{"compound": "Li4Ba3Bi4", "space_group": "No. 71", "system": "structure optimized with r2SCAN, axes chosen so that c > b > a", "method": "r2SCAN + Boltzmann transport with a constant mean free path", "remark": "not checked against measurements; without dispersion, so weakly bound layers or chains may lie too far apart", "transverse orbital magnetoresistance Δρ/ρ (averaged over three axes, with field times mean free path at 100 T nm) [%]": 4.8, "transverse orbital magnetoresistance Δρ/ρ (averaged over three axes, with field times mean free path at 1000 T nm) [%]": 150, "longitudinal orbital magnetoresistance Δρ/ρ (averaged over three axes, with field times mean free path at 100 T nm) [%]": 1.2, "longitudinal orbital magnetoresistance Δρ/ρ (averaged over three axes, with field times mean free path at 1000 T nm) [%]": 10}
{"compound": "TiOsGe", "space_group": "No. 46", "system": "r²SCAN meta-GGA geometry, axes labelled b, a, c from longest to shortest", "method": "r2SCAN + Boltzmann transport with a constant mean free path", "remark": "not checked against measurements", "transverse orbital magnetoresistance Δρ/ρ (averaged over three axes, with field times mean free path at 100 T nm) [%]": 1.8, "transverse orbital magnetoresistance Δρ/ρ (averaged over three axes, with field times mean free path at 1000 T nm) [%]": 56, "longitudinal orbital magnetoresistance Δρ/ρ (averaged over three axes, with field times mean free path at 100 T nm) [%]": 0.50, "longitudinal orbital magnetoresistance Δρ/ρ (averaged over three axes, with field times mean free path at 1000 T nm) [%]": 10}
{"compound": "LuPd3", "space_group": "No. 221", "system": "after r2SCAN structural relaxation", "method": "HSE06 + Boltzmann transport with a constant mean free path", "remark": "not checked against measurements", "transverse orbital magnetoresistance Δρ/ρ (averaged over three axes, with field times mean free path at 100 T nm) [%]": 0.21, "transverse orbital magnetoresistance Δρ/ρ (averaged over three axes, with field times mean free path at 1000 T nm) [%]": 14, "longitudinal orbital magnetoresistance Δρ/ρ (averaged over three axes, with field times mean free path at 100 T nm) [%]": 0.18, "longitudinal orbital magnetoresistance Δρ/ρ (averaged over three axes, with field times mean free path at 1000 T nm) [%]": 10}
{"compound": "HfOsSi", "space_group": "No. 189", "system": "after r2SCAN structural relaxation", "method": "PBEsol + Boltzmann transport with a constant mean free path", "remark": "not checked against measurements", "transverse orbital magnetoresistance Δρ/ρ (averaged over three axes, with field times mean free path at 100 T nm) [%]": 1.7, "transverse orbital magnetoresistance Δρ/ρ (averaged over three axes, with field times mean free path at 1000 T nm) [%]": 56, "longitudinal orbital magnetoresistance Δρ/ρ (averaged over three axes, with field times mean free path at 100 T nm) [%]": 0.72, "longitudinal orbital magnetoresistance Δρ/ρ (averaged over three axes, with field times mean free path at 1000 T nm) [%]": 13}
{"compound": "Hf2NiP", "space_group": "No. 11", "system": "r2SCAN-relaxed structure, b < a < c", "method": "r2SCAN+SOC + Boltzmann transport with a constant mean free path", "remark": "not checked against measurements", "transverse orbital magnetoresistance Δρ/ρ (averaged over three axes, with field times mean free path at 100 T nm) [%]": 1.7, "transverse orbital magnetoresistance Δρ/ρ (averaged over three axes, with field times mean free path at 1000 T nm) [%]": 45, "longitudinal orbital magnetoresistance Δρ/ρ (averaged over three axes, with field times mean free path at 100 T nm) [%]": 0.73, "longitudinal orbital magnetoresistance Δρ/ρ (averaged over three axes, with field times mean free path at 1000 T nm) [%]": 19}
{"compound": "LaRh3B2", "space_group": "No. 191", "system": "after r2SCAN structural relaxation", "method": "PBEsol + Boltzmann transport with a constant mean free path", "remark": "not checked against measurements", "transverse orbital magnetoresistance Δρ/ρ (averaged over three axes, with field times mean free path at 100 T nm) [%]": 0.87, "transverse orbital magnetoresistance Δρ/ρ (averaged over three axes, with field times mean free path at 1000 T nm) [%]": 37, "longitudinal orbital magnetoresistance Δρ/ρ (averaged over three axes, with field times mean free path at 100 T nm) [%]": 0.39, "longitudinal orbital magnetoresistance Δρ/ρ (averaged over three axes, with field times mean free path at 1000 T nm) [%]": 11}
{"compound": "LaPd2Al3", "space_group": "No. 191", "system": "after r2SCAN structural relaxation", "method": "PBEsol + Boltzmann transport with a constant mean free path", "remark": "not checked against measurements", "transverse orbital magnetoresistance Δρ/ρ (averaged over three axes, with field times mean free path at 100 T nm) [%]": 3.5, "transverse orbital magnetoresistance Δρ/ρ (averaged over three axes, with field times mean free path at 1000 T nm) [%]": 66, "longitudinal orbital magnetoresistance Δρ/ρ (averaged over three axes, with field times mean free path at 100 T nm) [%]": 1.4, "longitudinal orbital magnetoresistance Δρ/ρ (averaged over three axes, with field times mean free path at 1000 T nm) [%]": 20}
{"compound": "Rb5Cd2Tl11", "space_group": "Amm2", "system": "r2SCAN structure, axes a < c < b", "method": "r2SCAN+SOC + Boltzmann transport with a constant mean free path", "remark": "not checked against measurements", "transverse orbital magnetoresistance Δρ/ρ (averaged over three axes, with field times mean free path at 100 T nm) [%]": 6.5, "transverse orbital magnetoresistance Δρ/ρ (averaged over three axes, with field times mean free path at 1000 T nm) [%]": 120, "longitudinal orbital magnetoresistance Δρ/ρ (averaged over three axes, with field times mean free path at 100 T nm) [%]": 2.3, "longitudinal orbital magnetoresistance Δρ/ρ (averaged over three axes, with field times mean free path at 1000 T nm) [%]": 23}
{"compound": "TiSi2-type TiGe2", "system": "structure optimized with r2SCAN, axes chosen so that c > b > a", "method": "r2SCAN+SOC + Boltzmann transport with a constant mean free path", "remark": "not checked against measurements", "transverse orbital magnetoresistance Δρ/ρ (averaged over three axes, with field times mean free path at 100 T nm) [%]": 0.71, "transverse orbital magnetoresistance Δρ/ρ (averaged over three axes, with field times mean free path at 1000 T nm) [%]": 27, "longitudinal orbital magnetoresistance Δρ/ρ (averaged over three axes, with field times mean free path at 100 T nm) [%]": 0.32, "longitudinal orbital magnetoresistance Δρ/ρ (averaged over three axes, with field times mean free path at 1000 T nm) [%]": 11}
{"compound": "YNi3Ga2", "space_group": "No. 191", "system": "after r2SCAN structural relaxation", "method": "HSE06 + Boltzmann transport with a constant mean free path", "remark": "not checked against measurements", "transverse orbital magnetoresistance Δρ/ρ (averaged over three axes, with field times mean free path at 100 T nm) [%]": 3.2, "transverse orbital magnetoresistance Δρ/ρ (averaged over three axes, with field times mean free path at 1000 T nm) [%]": 93, "longitudinal orbital magnetoresistance Δρ/ρ (averaged over three axes, with field times mean free path at 100 T nm) [%]": 1.6, "longitudinal orbital magnetoresistance Δρ/ρ (averaged over three axes, with field times mean free path at 1000 T nm) [%]": 28}
{"compound": "TaFeP", "space_group": "No. 62", "system": "r2SCAN-relaxed structure, b < a < c", "method": "PBEsol + Boltzmann transport with a constant mean free path", "remark": "not checked against measurements", "transverse orbital magnetoresistance Δρ/ρ (averaged over three axes, with field times mean free path at 100 T nm) [%]": 1.6, "transverse orbital magnetoresistance Δρ/ρ (averaged over three axes, with field times mean free path at 1000 T nm) [%]": 57, "longitudinal orbital magnetoresistance Δρ/ρ (averaged over three axes, with field times mean free path at 100 T nm) [%]": 0.76, "longitudinal orbital magnetoresistance Δρ/ρ (averaged over three axes, with field times mean free path at 1000 T nm) [%]": 15}
{"compound": "LiSr2Ge3", "space_group": "Fddd", "system": "r2SCAN structure, axes a < b < c", "method": "HSE06 + Boltzmann transport with a constant mean free path", "remark": "not checked against measurements; its Fermi surface is small, so slight doping could change this greatly", "transverse orbital magnetoresistance Δρ/ρ (averaged over three axes, with field times mean free path at 100 T nm) [%]": 3.3, "transverse orbital magnetoresistance Δρ/ρ (averaged over three axes, with field times mean free path at 1000 T nm) [%]": 130, "longitudinal orbital magnetoresistance Δρ/ρ (averaged over three axes, with field times mean free path at 100 T nm) [%]": 1.3, "longitudinal orbital magnetoresistance Δρ/ρ (averaged over three axes, with field times mean free path at 1000 T nm) [%]": 16}
{"compound": "HfCoAs", "space_group": "No. 62", "system": "r2SCAN-relaxed structure, b < a < c", "method": "PBEsol + Boltzmann transport with a constant mean free path", "remark": "not checked against measurements; its Fermi surface is small, so slight doping could change this greatly", "transverse orbital magnetoresistance Δρ/ρ (averaged over three axes, with field times mean free path at 100 T nm) [%]": 4.5, "transverse orbital magnetoresistance Δρ/ρ (averaged over three axes, with field times mean free path at 1000 T nm) [%]": 160, "longitudinal orbital magnetoresistance Δρ/ρ (averaged over three axes, with field times mean free path at 100 T nm) [%]": 0.71, "longitudinal orbital magnetoresistance Δρ/ρ (averaged over three axes, with field times mean free path at 1000 T nm) [%]": 10}
{"compound": "ZrRuSi", "space_group": "No. 189", "system": "after r2SCAN structural relaxation", "method": "r2SCAN + Boltzmann transport with a constant mean free path", "remark": "not checked against measurements", "transverse orbital magnetoresistance Δρ/ρ (averaged over three axes, with field times mean free path at 100 T nm) [%]": 1.8, "transverse orbital magnetoresistance Δρ/ρ (averaged over three axes, with field times mean free path at 1000 T nm) [%]": 56, "longitudinal orbital magnetoresistance Δρ/ρ (averaged over three axes, with field times mean free path at 100 T nm) [%]": 0.67, "longitudinal orbital magnetoresistance Δρ/ρ (averaged over three axes, with field times mean free path at 1000 T nm) [%]": 13}
{"compound": "ZrTi2Ga4", "space_group": "No. 139", "system": "after r2SCAN structural relaxation", "method": "r2SCAN+SOC + Boltzmann transport with a constant mean free path", "remark": "not checked against measurements", "transverse orbital magnetoresistance Δρ/ρ (averaged over three axes, with field times mean free path at 100 T nm) [%]": 0.88, "transverse orbital magnetoresistance Δρ/ρ (averaged over three axes, with field times mean free path at 1000 T nm) [%]": 33, "longitudinal orbital magnetoresistance Δρ/ρ (averaged over three axes, with field times mean free path at 100 T nm) [%]": 0.33, "longitudinal orbital magnetoresistance Δρ/ρ (averaged over three axes, with field times mean free path at 1000 T nm) [%]": 9.6}
{"compound": "Nb5Ni4P4", "space_group": "No. 87", "system": "after r2SCAN structural relaxation", "method": "HSE06 + Boltzmann transport with a constant mean free path", "remark": "not checked against measurements", "transverse orbital magnetoresistance Δρ/ρ (averaged over three axes, with field times mean free path at 100 T nm) [%]": 2.5, "transverse orbital magnetoresistance Δρ/ρ (averaged over three axes, with field times mean free path at 1000 T nm) [%]": 57, "longitudinal orbital magnetoresistance Δρ/ρ (averaged over three axes, with field times mean free path at 100 T nm) [%]": 1.1, "longitudinal orbital magnetoresistance Δρ/ρ (averaged over three axes, with field times mean free path at 1000 T nm) [%]": 24}